Computed values

| Formula | Space group | Case | Functional | Remark | Result |
|---|---|---|---|---|---|
| (0001) face of β-Si<sub>3</sub>N<sub>4</sub> bearing 6.0 NH<sub>2</sub> and 6.0 NH per 100 Å² | - | reaction N-Ta(NH2)2(NMe2)2* + NH3 → N-Ta(NH2)3(NMe2)* + HNMe2 (co-reactant's ligand exchange; following N-H* + Ta(NMe2)5 → N-Ta(NMe2)4* + HNMe2 and then N-Ta(NMe2)4* + NH3 → N-Ta(NH2)(NMe2)3* + HNMe2 and then N-Ta(NH2)(NMe2)3* + NH3 → N-Ta(NH2)2(NMe2)2* + HNMe2; the grafted Ta is bonded to one NH of the surface), in-plane supercell area of 1.50 nm² | transition-state theory on HSE06-D3(BJ)//r2SCAN+rVV10 with a ωB97M-V cluster correction | r2SCAN+rVV10 missed its lab check on barriers | log10 surface reaction rate constant (s⁻¹, from the adsorbed state, 300 °C) 4.4; log10 surface reaction rate constant (s⁻¹, from the adsorbed state, 400 °C) 5.4 |
| silanol-terminated SiO<sub>2</sub> (α-cristobalite, (101) face) with 4.9 single ≡Si–OH sites per nm² | - | C atom (in C3NiO3; bonded to O and Ni; one of 3 alike) of the adsorbed product of the step Ni(CO)4 → Ni(CO)3* + CO, adsorbed at an areal density of 0.61/nm² | r2SCAN ΔSCF on r2SCAN+rVV10 geometries | its lab check passed, but had no case like this; the product may have lower forms; less sure, as electrons probably drifted into a level that the hole pulls down | C 1s core-level binding energy (CLBE, from the surface's pre-adsorption vacuum level, aligned to one measured peak) 292.90 eV |
| a-In–Ga–Zn–O with cation ratio In:Ga:Zn = 2:1:3 | - | O atom (neighbours Zn at 1.91 Å (which has 4 O), Ga at 1.91 Å (4 O), Zn at 1.96 Å (4 O), In at 2.26 Å (6 O); 2.78 Å from the defect) at an O vacancy (charge 0; the missing O was bonded to 2 In and 1 Zn; nearest metals In at 2.0 Å, Zn at 2.3 Å, In at 2.6 Å, Zn at 2.6 Å and In at 3.0 Å) | r²SCAN | not checked against measurements; a learned potential made the glass; it may ionize in a larger cell; with the core hole its sign may differ | initial-state O 1s binding energy relative to the average for oxygen in the defect-free film 0.55 eV; defect-induced initial-state shift in the O 1s binding energy of the same atom 0.34 eV |
| HCHO adsorbed on Ru(0001) precovered with 1.3 dmbd per nm² | - | 1.59 nm² cell, dmbd: 2,3-dimethylbutadiene | RPBE//rev-vdW-DF2 | the same calculation in rev-vdW-DF2 missed its lab check on clean surfaces | E<sub>ad</sub> (negative = bound) -0.56 eV |
| amorphous oxide of In and Zn in the atomic ratio 2:1 | - | H atom (neighbours In at 1.91 Å (which has 3 O), Zn at 1.99 Å (4 O), Zn at 2.07 Å (4 O); nearest O at 2.47 and 2.48 Å) at an O vacancy with one H 3.6 Å away (charge 0; as H on metal; the missing O was bonded to 3 In; the metals nearest to the vacant site are In at 2.0 Å, In at 2.0 Å, In at 2.7 Å, In at 3.4 Å and In at 3.5 Å) | LAK on r2SCAN geometries | a learned potential made the glass; it may ionize in a larger cell; this form is never the stable one in HSE06 | s-projected atomic spin population (PAW sphere) 0.011 electrons |
| clean Al(111) single-crystal surface | - | ordered monolayer of the phosphonic acid C7H9O3P (R-PO(OH)2 → RPO3H* + ½ H2, R = benzyl), grafting density 4.84 molecules/nm², 2 per simulation cell | rev-vdW-DF2 | not checked against measurements | substrate workfunction (WF) before SAM deposition 4.24 eV |
| GaN(10-10), otherwise clean, with a single Mg in the closest top site of the same kind not bonded to the site | - | reaction CH3* + H* → CH4(g) (recombinative desorption) at two bonded surface atoms (Ga-CH3 and N-H), A = 1.32 nm² per surface cell | HSE06-D3(BJ)//r2SCAN+rVV10 | r2SCAN+rVV10 missed its lab check on barriers | forward reaction barrier, E<sub>a</sub>,fwd 2.32 eV; E<sub>b</sub>,rev referenced to the adsorbed products 1.04 eV |
| adsorbed Co monomer on compressively strained Ir(111) (3%, biaxial) | - | - | transition-state theory on RPBE with r2SCAN+rVV10's prefactor | not checked against measurements | jump rate per path along the easiest diffusion direction at 25 °C 3.8e+09 s⁻¹; jump rate per path along the easiest diffusion direction at 100 °C 1.3e+10 s⁻¹; jump rate per path along the easiest diffusion direction at 250 °C 5.7e+10 s⁻¹ |
| solid V(acac)3 | - | molecular crystal, space group P21/c | r2SCAN-D4//rev-vdW-DF2 | the same calculation in rev-vdW-DF2 missed its lab check on differences between like compounds; melting and decomposition are ignored; this method overstates metal-organics' vapor pressures, on average over tenfold; the crystal's vibrations may need more k-points | base-10 logarithm of the vapor pressure in Pa at 25 °C -2.7; base-10 logarithm of the vapor pressure in Pa at 100 °C 1.7; base-10 logarithm of the vapor pressure in Pa at 150 °C 3.7; base-10 logarithm of the vapor pressure in Pa at 200 °C 5.3; T<sub>sub</sub> at a vapor pressure of 1 Torr 384 K |
| surface reaction SiCl* + H* → HCl* + Si* on the Co/Si-terminated CoSi<sub>2</sub>(110) surface | - | - | optB88-vdW//rev-vdW-DF2 | the same calculation in rev-vdW-DF2 missed its lab check | activation barrier with respect to the separately adsorbed reactants 1.94 eV |
| SiO<sub>2</sub>/Si<sub>0.5</sub>Ge<sub>0.5</sub>(001) system with the in-plane lattice parameter fixed to that of Si | - | O atom (bonded to 2 Si at 1.65 Å with an angle of 127°; 2.5 Å from the defect's centre; 1.4 Å into the Si0.5Ge0.5 from the interface) at interstitial H (charge 0; spin moment 1 μB; 0.6 Å into the amorphous SiO2 from the interface) in a stack | r2SCAN ΔSCF on HSE06 geometries | atoms' shifts narrowly missed their lab check; one small model of the interface; the alloy is an ordered stand-in; the mean of any spin-split line; includes a wider rearrangement of the stack; includes this model's interface dipole | ΔE<sub>B</sub>(O 1s) referenced to the average line position inside the a-SiO<sub>2</sub> layer without the defect -1.34 eV |
| N diffusion away from the bulk at the Al-terminated NiAl(100) surface | - | N coverage 4.5 atoms/nm² (3 per cell), most weakly bound atom moving from its most stable subsurface site (depth ≤ 2.15 Å) to its most stable surface site, the rest staying adsorbed | BEEF-vdW on rescaled rev-vdW-DF2 geometries | not checked against measurements | overall electronic energy barrier (w/o ZPVE) 0.01 eV |
| single Si vacancy on WSi<sub>2</sub>(103) (C11b structure, Si/W termination) | - | unreconstructed | RPBE | the same calculation in r2SCAN missed its lab check on pure metals' adatoms; this ideal face wouldn't be stable in equilibrium; may not be converged with the cell's size | E<sub>a</sub> of diffusion ∥ [010], formation energy included, stoichiometric crystal at 300 °C 2.02 eV; sum of formation and migration energies for diffusion across [010], stoichiometric composition at 300 °C 2.73 eV |
| amorphous oxide of In and Ga in the atomic ratio 1:1 | - | Ga atom (bonded to 4 O; 2.75 Å from the defect) at interstitial H (charge -1; as a hydroxyl; nearest metals In at 2.4 Å, Ga at 2.4 Å, Ga at 2.5 Å, Ga at 2.8 Å and Ga at 3.1 Å) | r²SCAN | not checked against measurements; a learned potential made the glass; it may ionize in a larger cell; metals trap two of the electrons, and in HSE06 such forms are almost never as stable as charge +1; without the cell's charged background, about 0.2 eV higher per unit of positive charge; with the core hole its sign may differ | initial-state Ga 1s binding energy relative to the average for gallium in the defect-free film 0.26 eV; defect-induced initial-state shift in the Ga 1s binding energy of the same atom 0.24 eV |
| clean Pt(111) single-crystal surface | - | ordered monolayer of the thiol C7H8S (R-SH → RS* + ½ H2, R = benzyl), grafting density 5 molecules/nm², 2 per simulation cell | optB88-vdW on rev-vdW-DF2 geometries | not checked against measurements; noisy by about 0.05 eV | substrate workfunction (WF) before SAM deposition 5.98 eV |
| bare θ-TaN(0001), ending in Ta | - | surface Ta atom (bonded to 3 N, and to 2 O of the adsorbate; level with the adsorbate-free surface's top heavy atom; one of 3 alike) beside reacted RuO4 (split into Ru (on Ta) and 4 × O (on Ta)), coverage 1.12 per nm² | r2SCAN+rVV10 | the surface is metastable, as it has a lower form; other products may be lower | shortest Ta–N bond length 2.22 Å; max. Ta-N bond distance 2.26 Å; d<sub>min</sub>(Ta_surf–O_ads) 2.06 Å; longest surface–adsorbate Ta–O bond 2.08 Å |
| PH<sub>3</sub>* dissociating to PH<sub>2</sub>* + H* on Al/Cu-terminated θ-CuAl<sub>2</sub>(101) | - | - | rev-vdW-DF2 | - | length of the breaking P-H bond in the transition state 1.81 Å; ν‡ (magnitude of the imaginary frequency, fixed slab) 853 cm-1; net Bader charge of the adsorbate at the transition state -0.44 e; ΔZPE‡ (forward) -0.12 eV |
| Rh thermal ALD on Rh(111) with Rh(Me-amd)(CO)<sub>2</sub> precursor and NH<sub>3</sub> co-reactant | - | doses: 10 Pa for 2 s then 100 Pa for 10 s, with 5 s purges, Me-amd: N,N'-dimethylacetamidinate | a mean-field microkinetic model on RPBE//rev-vdW-DF2 (worse than guessing on published processes) | this model missed its lab check; the model has no sink for the precursor's carbon, so any that stays limits growth; self-limited growth, with solid C favoured; growth that counts as self-limited may still rise with the dose | net Rh gain per ALD cycle at a substrate temperature of 400 °C 2.7 atoms/nm² |
| bare (001) surface of monoclinic HfO<sub>2</sub> | - | surface O atom (bonded to 2 Hf, and to Ti of the adsorbate; 0.3 Å below the adsorbate-free surface's top heavy atom) beside intact adsorbed TiCl4, adsorbed at an areal density of 0.95/nm² | PBEsol ΔSCF on r2SCAN+rVV10 geometries | its lab check passed, but had no case like this; the surface is metastable, as it has a lower form; at best metastable, as a reacted form is lower | O 1s core-level binding energy (CLBE, from the surface's pre-adsorption vacuum level, aligned to one measured peak) 536.70 eV; O 1s CLS relative to the substrate component 0.52 eV |
| Si(NH<sub>2</sub>)<sub>2</sub>(OH)-NHSiH<sub>3</sub> + H<sub>3</sub>O⁺ acid hydrolysis reaction in water (Si–N cleavage, silicon nitride cluster model) | - | 1 explicit waters beyond the reactants, c(etchant) = 1 mol/L, associative | ωB97M-V/SMD//B3LYP-D4 | this method missed its lab check; with so few waters the separated reactants lie too high, so the etchant seems too reactive | Gibbs free energy of the third intermediate (adduct) relative to the separated reactants at 25 °C -73.3 kJ mol⁻¹; ΔG(isolated reactants → Si–N cleavage TS4) at 25 °C -54.3 kJ mol⁻¹; G<sub>rel</sub> of the product complex (25 °C, reference: infinitely separated reactants) -128.5 kJ mol⁻¹ |
| P at the coincidence boundary between Rh (111) and Ti (0001) | - | areal solute density 1/1.00 nm⁻², commensurate 16:13 surface cells, θ = 13.9°, ε(Ti) = 1.6%, 1.6% | r²SCAN | not checked against measurements; an idealized interface, with no sites tried inside the Ti; the conductor would break within itself first | free-surface segregation energy of a substitutional solute in rhodium, segregated to the Rh fracture surface (negative if bound) -1.88 eV |
| Mo | Im-3m | randomly distributed substitutional Rh on Mo sites, 12.0 defects per 100 lattice sites | GGA-PBEsol | - | typical Rh–Rh NN distance 2.84 Å; typical separation of Rh from its nearest Mo neighbour 2.66 Å; typical Mo–Mo NN distance 2.64 Å |
| ZB GaAs | - | arsenic vacancy adjacent to antisite gallium on the arsenic sublattice (V<sub>As</sub>–Ga<sub>As</sub>), charge +2, spin 1/2, about Cs symmetry, nucleus: As with 4 Ga at 2.39 to 2.47 Å, 3.98 Å from the atom with the most spin, mean of 2 alike | PBEsol on HSE06 geometries | probably depends on the cell's size | ⁷⁵As NQCC 33.5 MHz; spin density integrated over the atom's Voronoi cell 0.014 electrons |
| CH<sub>3</sub> on CH<sub>2</sub>CHCH<sub>2</sub>-precovered (2.9 nm⁻²) Ni-terminated δ-Ni<sub>2</sub>Si(100), b<a<c | - | in-plane cell area 1.05 nm² | optB88-vdW//rev-vdW-DF2 | the same calculation in rev-vdW-DF2 missed its lab check on clean surfaces | E<sub>ad</sub> (negative = bound) -1.97 eV; ΔE<sub>ads</sub> relative to the clean surface (positive = weaker adsorption) 0.14 eV |
| gas-phase dissociative electron attachment e⁻ + CoCp(CO)(CNMe) → Co(CO)(CNMe) + Cp⁻ | - | CNMe: methyl isocyanide | PBE0-D3(BJ)//ωB97X-D3(BJ) | not checked against measurements | 0 K thermochemical threshold energy 1.44 eV |
| zinc-blende AlP | F-43m | Ru on Al's site, charge +1, no free-carrier scattering, 1e20 defects/cm³ | r2SCAN + T-matrix and Boltzmann transport | this method missed its lab check on dopants that give free carriers; the defect's scattering is probably a little low | avg. phonon-defect scattering rate (ΔIFC only, f = 1 THz) 0.0056 ns⁻¹; avg. phonon-defect scattering rate (ΔIFC only, f = 1.5 THz) 0.034 ns⁻¹; avg. phonon-defect scattering rate (ΔIFC only, f = 2 THz) 0.19 ns⁻¹; avg. phonon-defect scattering rate (ΔIFC only, f = 3 THz) 3.4 ns⁻¹; avg. phonon-defect scattering rate (ΔIFC only, f = 4 THz) 15 ns⁻¹; avg. phonon-defect scattering rate (ΔIFC only, f = 6 THz) 27 ns⁻¹ |
| wurtzite-type BeO | - | stress-free, uniform polarization reversal through the layered hexagonal structure | HSE06 on r2SCAN+rVV10 geometries | the band's highest image may be no saddle | calculated band gap (at the transition state) 8.1 eV |
| amorphous InGaZnO<sub>4</sub> surface with 6.9 OH groups per nm² | - | band of the scissor of SiH2 bonded to two O (one mode per cell) at the reacting site after the step O-H* + O-SiH2(NHtBu)* → (O)2SiH2* + tBuNH2 (earlier: SiH2(NHtBu)2 binds at O-H and loses NHtBu as tBuNH2), in-plane cell area of 1.2 nm² | r2SCAN+rVV10 | such values missed their lab check in r2SCAN+rVV10; one small patch, and a learned potential made the glass; the product may have lower forms | harmonic frequency 997 cm-1; harmonic frequency with H replaced by D 723 cm-1 |
| alpha-Al<sub>2</sub>O<sub>3</sub> | R-3c | copper in an interstitial position adjacent to a magnesium atom occupying an aluminum lattice site (Cu<sub>i</sub>–Mg<sub>Al</sub>), charge +1, spin 1/2, about C1 symmetry, nucleus: O with 3 Al at 1.87 to 2.08 Å, 1 Cu at 1.94 Å and 1 Mg at 2.08 Å, 1.94 Å from the atom with the most spin | HSE | - | principal component of A(¹⁷O) with the smallest absolute value -19.3 MHz; ¹⁷O HFC principal value A<sub>ii</sub> (second largest in magnitude) -19.3 MHz; largest-magnitude principal value of the ¹⁷O hyperfine tensor -64.7 MHz; A<sub>iso</sub>^core(¹⁷O) 11.6 MHz |
| F-terminated m-HfO<sub>2</sub>(-111) (18.3 F nm⁻²) | - | reaction Hf(OH)* + F* + H2O(g) → Hf(OH)2* + HF(g) at a top Hf atom (originally bonded to 6 F; already out on the surface, 6.3 Å from its lattice site), rebuilt surface, 1.31 nm² simulation cell | ωB97M-V//r2SCAN+rVV10 | not checked against measurements; the surface has many rebuilt forms, and lower ones may exist; the surface is metastable, as it has a lower form | reaction energy of the ligand uptake step 0.13 eV |
| tetragonal SrTiO3 | I4/mcm | Os on Ti's site, net spin 1 μB at charge +3 and 2 μB at charge +2 | HSE | the carrier changes its orbital on the way; depends on the cell's size; may include a distortion of the host itself; from an extrapolated curve; such barriers missed their lab check, and real ones can be far lower | classical electron-capture energy barrier from the crossing of the configuration-coordinate curves, initial charge +3 0.61 eV; classical hole capture barrier at charge +2 from the configuration coordinate diagram 0.02 eV |
| amorphous oxide of Ga and Zn in the atomic ratio 5:1 | - | O atom (neighbours Ga at 1.85 Å (which has 4 O), Ga at 1.91 Å (5 O), Ga at 1.95 Å (5 O)), melt-quench model no. 5, without defects, 1 eV smearing, energy calibration from the experimental ZnO peak position | r2SCAN with a full core hole | not checked against measurements; a learned potential made the glass | cross section at the 1st of 3 maxima in the O K-edge NEXAFS spectrum 1.51 Mb; σ<sub>abs</sub> at O K-edge peak 2 of 3 0.65 Mb; O K-edge XANES peak cross-section (peak 3 of 3) 0.50 Mb |